Computed values

We ran r²SCAN+rVV10 on ZrWMoO₇ (P2₁, #4) and found that its density is 6.81 g/cm³, its energy above competing phases is 32 meV/atom, its cohesive energy is 6.72 eV/atom and its states at Fermi level is 0.06 per eV per atom.